Calculated properties

r2SCAN run on Cr3InMn2Se8 [R-3m, rhombohedral], (10-10) facet, outermost layer a half layer of Cr2Se4, subsurface Se finished: occupied surface-state energy relative to the VBM = 0.27 eV, isotropic part of the surface stress tensor (positive for tension) = 0.2 N/m
r²SCAN+rVV10 with HSE06 band edges run on Ag2SiTe4Zn [I-4, tetragonal], Si on the Zn site (Si_Zn), at the allowed chemical potentials that minimize its formation energy (remark: further charges may be stable) finished: defect formation energy E^f for a mid-gap Fermi level = 1.43 eV
r²SCAN+rVV10 run on AgC2S2O6F6 [P-1], (010) surface, ending in O over F finished: μ_loc (topmost Ag atoms) = 0.46 μB
r2SCAN run on Ba2Mn3Sb2O2 [I4/mmm], dilute Mo solute (remark: it replaces Mn; with a chemical potential of -0.07 eV for the replaced atom) finished: heat of solution with respect to the pure elemental solute = 1.27 eV
HSE06 run on Sr2DyNbO6 [P21/c], La on Sr's site (remark: further charges may be stable; 4f levels left out) finished: charge-state transition level (+/0) referenced to the VBM = 4.52 eV, charge-state transition level (+/0) under the CBM = 0.35 eV
r²SCAN with HSE06 band edges run on chalcopyrite AlGaP2, P on the Ga site (P_Ga) finished: number of unpaired spins in charge state +2 = 0.00, number of unpaired spins in charge state +1 = 1, number of unpaired spins in charge state 0 = 0.00, number of unpaired spins in charge state -1 = 1
r2SCAN run on low-temperature Co3Sn2, (101) facet, outermost layer Sn, subsurface Co2Sn finished: vacuum work function = 4.55 eV
r²SCAN with HSE06 band edges run on TeO3 [R-3c], S on O's site (remark: further charges may be stable) finished: number of unpaired spins in charge state +4 = 0.00, number of unpaired spins in charge state +3 = 1, number of unpaired spins in charge state +2 = 0.00, number of unpaired spins in charge state 0 = 0.00